Computed values

Calculations on CoAg2Cu (space group Ama2) (+2% uniaxial strain along [010], other dimensions held) with GGA-PBEsol yield an electronic DOS in a window of about ±0.2 eV centered on the Fermi energy of 0.757 states/eV per atom, a degree of spin polarisation around E_F of -56.99 %, a maximum spin magnetic moment on a single atom of 1.590 μ_B, a strain energy per atom of 2.741 meV atom⁻¹ and an axial stress under uniaxial loading (tensile positive) of 3.084 GPa.